DFT results

1. WMo₃N₄ in P3̄m1, B_N (next to 3 Mo and 3 W), 1 in 16: LAK density of states N(E) averaged over approximately EF ± 0.4 eV 0.343 states/eV per atom
2. Zr3WRu2Si3 in Amm2, Hf substituting for Zr (site 1 of 2), 11.1% Hf: GGA-PBEsol density of states N(E) averaged over approximately EF ± 0.4 eV 0.384 states/eV per atom
3. Mn3IrN in Pm-3m: r2SCAN+SOC (remark: doubtful) density of states N(E) averaged over approximately EF ± 0.4 eV 1.250 states/eV per atom
4. GeSi₈C₃ in P3m1: MS2 density of states N(E) averaged over approximately EF ± 0.4 eV 0.189 states/eV per atom
5. NbMo₃S₈ in P6̄m2, V_S⁰ (site 3 of 4), 36-atom cell: GFN1-xTB (tight binding) (remark: doubtful: it relaxed to a cell whose proportions differ from the given one's by over 8%) density of states N(E) averaged over approximately EF ± 0.4 eV 0.287 states/eV per atom
6. Rh₂Bi in Fm3̄m, Rhᵢ⁰, 24-atom cell: SCAN density of states N(E) averaged over approximately EF ± 0.4 eV 0.488 states/eV per atom
7. La2CeIr9 in R3m: SCAN (remark: doubtful: the average over energy may be far from the value at the Fermi level itself, and can even change the other way) density of states N(E) averaged over approximately EF ± 0.4 eV 1.039 states/eV per atom
8. hexagonal WC in P-6m2: GGA-PBEsol density of states N(E) averaged over approximately EF ± 0.4 eV 0.157 states/eV per atom
9. Ta₂TiC₃ in Immm, Hᵢ⁰, 30-atom cell: revTPSS density of states N(E) averaged over approximately EF ± 0.4 eV 0.285 states/eV per atom
10. WVSe₂Te₂ in P6̄m2, Sb_Se, 1 in 8: optB86b-vdW density of states N(E) averaged over approximately EF ± 0.4 eV 0.457 states/eV per atom, spin polarization near the Fermi level -13.02 %, net spin magnetic moment per cell 3.43 μ_B, largest atomic spin magnetic moment 0.878 μ_B
11. CoNi₃Si₈ in Pmmm, Sn_Si (next to 1 Co and 3 Ni), 1 in 16: r²SCAN density of states N(E) averaged over approximately EF ± 0.4 eV 0.192 states/eV per atom
12. VMnAlC in P6̄m2, Sn_Al (next to 6 Al and 6 Mn), 25% Sn: rSCAN density of states N(E) averaged over approximately EF ± 0.4 eV 0.486 states/eV per atom, spin polarization near the Fermi level -20.22 %, net spin magnetic moment per cell 10.76 μ_B, largest atomic spin magnetic moment 2.621 μ_B